First-principles data

HISS gives ZrCoNi (Cmcm) (on the lattice of TaCoNi) a theoretical bandgap of 0.0 eV.

DFT (r2SCAN) predicts that RbKTe5 (Cm, #8) has a polycrystalline transverse sound velocity of 1.290 km/s and a Debye temperature from elastic constants of 126.1 K.